Calculated properties

At the HSE06 level, CsCuF6 (R-3) (remark: doubtful: two programs disagree under PBEsol) shows a lattice constant a of 7.895 Å.

According to PET-MAD-S 1.6+D3(BJ) (machine-learned potential), PbSbSe2I (C2/m) (under 4.5 GPa) has a volume of 29.0 Å³ per atom.

At the PBEsol level, MnAl (P4/mmm) (ε_[001] = -1.5%, uniaxial) shows a density of states within about 0.2 eV of the Fermi level of 0.541 states/eV per atom, a mean Fermi velocity of 4.599 10⁵ m/s, a spin polarisation near the Fermi level of -41.06 %, a largest spin moment on one atom of 2.247 μB, an energy relative to the unstrained cell of 0.678 meV/atom and a uniaxial stress, positive in tension of -1.053 GPa. Measurements on unstrained MnAl (τ, P4/mmm) find an ordered moment of 1.94 μB (for Mn).

According to MACE-MPA-0 (machine-learned potential), InB3N4 (Cm) has a volume of 11.1 Å³ per atom.

At the HSE06 level, AgAuZnSiS4 (I-4) (under biaxial strain of +2% in the (001) plane) shows a calculated band gap of 1.87 eV.

At the PBEsol level, perovskite KZnF3 (Pm-3m) (-1.2% biaxial strain in the (110) plane) shows an energy relative to the unstrained cell of 2.030 meV/atom and a mean in-plane stress, positive in tension of -1.674 GPa.

At the PBEsol level, In5N2Sb3 (Imm2) shows a volume of 23.0 Å³ per atom.

According to PBEsol, dolomite CaMgC2O6 (R-3) (-0.8% uniaxial strain along [11-20]) (remark: doubtful) has a hole mass (harmonic mean over directions) of 3.724 m_e.

According to PBEsol, YLuFe2CGe2 (Cm) has a volume of 15.2 Å³ per atom.

At the BEEF-vdW level, La3LuCo4Sn2 (Amm2) (under 3 GPa) (remark: doubtful) shows a volume of 20.9 Å³ per atom.

At the PET-OMat-S (machine-learned potential) level, Y3Ir2AgIn3 (P-62m) (under 2 GPa) shows a volume of 21.6 Å³ per atom.

At the PET-MAD-S 1.6 (machine-learned potential) level, Rb2AsGeH (P21/m) (constrained to the Rb2AsSnH lattice) shows a shear modulus (Hill average) of 9.56 GPa, a Young's modulus (Hill average) of 22.51 GPa, a Poisson's ratio (Hill average) of 0.177, a longitudinal speed of sound in a polycrystal of 2.696 km/s, a transverse speed of sound in a polycrystal of 1.689 km/s and an elastic Debye temperature of 175.1 K.

At the BEEF-vdW level, BaSrHgSi (F-43m) shows an energy of formation of -0.39 eV per atom.

According to AM05, Pb2SnHg2Te5 (R3m) (remark: doubtful: it includes the strain energy of another functional's geometry) has an energy of formation of -0.25 eV per atom.

According to SevenNet-l3i5 (machine-learned potential), La2Lu2SiGeO (Cmmm) has a transverse speed of sound in a polycrystal of 2.101 km/s and an elastic Debye temperature of 246.3 K.

At the HISS level, Zr6CO2 (P-31m) shows a volume of 16.0 Å³ per atom.